Calculated properties

compound	space group	case	method	remark	result
tetragonal ordered Mg0.5Zn0.5Se	P-4m2, tetragonal	substitutional O on the Se site (O_Se), ordered alloy, elemental reference states for all atomic chemical potentials	HSE06	not checked against measurements	energy of defect formation with the Fermi level at the gap centre -1.08 eV; energetically most favorable charge state, Fermi level halfway between VBM and CBM 0.00 e; defect formation energy of the 0 charge state for EF at the valence band edge -1.08 eV
TaN(100) (cubic, clean, distorted)	-	surface Ta atom (bonded to 5 N, and to O of the adsorbate; 0.1 Å below the adsorbate-free surface's top heavy atom; one of 4 alike) beside intact adsorbed RuO4, adsorbed at a surface density of 0.65 × 10¹⁴ per cm²	r2SCAN ΔSCF on r2SCAN+rVV10 geometries	its lab check passed, but had no case like this; the thin slab distorts; the surface is metastable, as it has a lower form; partly dissociated, with a bond stretched by over 18%; may be in another magnetic state; the slab is probably too thin, so it may be 0.4 eV off; a bond of the surface opens	tantalum 4f7/2 core-electron binding energy shift (ΔCEBE) from the same level in the substrate 0.44 eV; initial-state component of the Ta 4f7/2 binding energy shift with respect to the substrate line -0.02 eV; final-state contribution to the Ta 4f7/2 core-level shift relative to the substrate peak 0.46 eV
α-alumina	-	vacancy-vacancy pair (V_O–V_O), N↑ − N↓ equivalent to 1 μB at q = -1 and 0 μB at q = -2	HISS	such values missed their lab check	vertical photoionization energy for electron emission from charge state -2 2.39 eV; Eem for hole capture at q = -2 (vertical, if radiative) 7.06 eV
substitutional Mn on Si sites at the (113) twin boundary in C54 TiSi2	-	2.79 solute atoms nm⁻², cell setting with a shortest and c longest	LAK + Landauer transport	the same calculation in r2SCAN missed its lab check on pure metals' clean boundaries; the solute changed the boundary's structure; may not be converged	ΔγGB (specific resistance change from the clean GB) 0.3 fΩ m²; area-normalized resistance 1.96 fΩ m²; average electron reflection coefficient 54.2 %; Landauer conductance divided by cross-sectional area 0.2765 ×10¹⁵ S/m²
rutile (titanium dioxide)	-	Al-F pair (Al_Ti–F_O), charge -1, spin 1/2, about C1 symmetry, nucleus: Ti with 6 O at 1.92 to 2.00 Å, 3.57 Å from the atom with the most spin, mean of 2 alike	PBEsol on HSE06 geometries	-	net spin within the atom's Voronoi cell 0.031 electrons
amorphous In-Ga oxide (In:Ga = 1:2)	-	O atom (of a hydroxyl; neighbours Ga at 1.89 Å (which has 5 O), In at 2.22 Å (6 O); H at 0.995 Å; 0.99 Å from the defect) at interstitial H (charge +1; as a hydroxyl; nearest metals Ga at 2.4 Å, Ga at 2.5 Å, In at 2.6 Å, In at 2.9 Å and In at 3.1 Å)	r2SCAN with half a core hole	such values missed their lab check; a learned potential made the glass	O K-edge XANES onset shift (same atom, with defect minus without) 1.06 eV; O K-edge absorption centroid shift relative to the same atom without the defect 1.54 eV
Si substituting for Al at the coincidence interface of RuAl(110) with O-terminated α-quartz SiO2(0001)	-	one solute atom per 1.26 nm², matched at 10:6 surface cells, rotated by 0°, SiO2 strained by 1.1% and -1%	PBEsol	the same calculation in r2SCAN missed its lab check; an idealized interface, with no sites tried inside the SiO2; the partner has distorted; the interface was relaxed in a higher electronic state; the conductor would break within itself first; the fracture surfaces are metastable; the bare oxygen-rich face may have a lower form	Rice-Wang change in work of separation per solute atom, solute on the RuAl fracture surface (negative if embrittling) 0.06 eV
amorphous In-Ga-Zn-O (In:Ga:Zn = 1:4:1)	-	O atom (bonded to 2 Ga and 1 Zn; 3.67 Å from the defect) at interstitial H (charge -1; as a hydroxyl; nearest metals Ga at 2.5 Å, Zn at 2.5 Å, Ga at 2.5 Å, Ga at 2.5 Å and Ga at 2.7 Å)	HSE06 on r2SCAN geometries	such values missed their lab check; a learned potential made the glass; metals trap two of the electrons, and in HSE06 such forms are almost never as stable as charge +1; includes a lasting rearrangement of the glass	¹⁷O quadrupole coupling constant (C_Q) 4.88 MHz
vacancy on a Si site near the interface of pseudomorphic Si on Si0.75Ge0.25(001)	-	2.1 Å inside the Si0.75Ge0.25 layer from interface no. 1, 4-fold Si coordination	HSE06	one site in one model	total spin magnetisation in charge state +2 0.00 μB; smallest Si-Si interatomic distance across the vacant site (charge state +2) 3.88 Å
amorphous GaZnO_x (Ga/Zn = 2/1)	-	Zn atom (neighbours O at 1.89, 1.98, 2.01 and 2.18 Å; nearest metal Zn at 2.92 Å; 4.2 Å from the defect) at an O vacancy holding one H (charge 0; as H on metal; the missing O was bonded to 2 Ga and 1 Zn; nearest metals Ga at 1.8 Å, Ga at 1.8 Å, Zn at 2.2 Å, Ga at 3.0 Å and Zn at 3.1 Å)	r2SCAN	not checked against measurements; a learned potential made the glass; the isotropic part lacks core polarization; this form is never the stable one in HSE06	contact hyperfine coupling to the Zn-67 nucleus 17.6 MHz; principal ⁶⁷Zn hyperfine coupling constant of smallest magnitude 16.7 MHz; ⁶⁷Zn hyperfine principal value (intermediate in magnitude) 17.9 MHz; zinc-67 principal hyperfine parameter A of largest magnitude 18.2 MHz
the reaction MoO2Br2* → MoOBr2* + O* on Si-terminated Mo3Si(110) precovered with 5.9 I per nm²	-	1.35 nm² cell	harmonic transition-state theory on optB88-vdW//rev-vdW-DF2	the same calculation in rev-vdW-DF2 missed its lab check on clean surfaces' barriers; the layer rearranges into a higher form than its reference, and a lower one may exist; may be too fast, as any rise to the separated fragments isn't counted	200 °C forward rate constant, log10(k/s⁻¹) 8.9; 300 °C forward rate constant, log10(k/s⁻¹) 9.6; 400 °C forward rate constant, log10(k/s⁻¹) 10.1; log10(sr) at 300 °C, with sr the reactive sticking coefficient without blocking by the layer -4.2
BN	F-43m	Mg on B's site next to interstitial H, in its lowest form at each charge	DD-r2SCAN	not checked against measurements	transition level ε(0/2-) measured from the VBM 5.20 eV; dε(0/-2)/dP, referenced to the VBM 9 meV/GPa; pressure coefficient of EC − ε(0/-2) -5 meV/GPa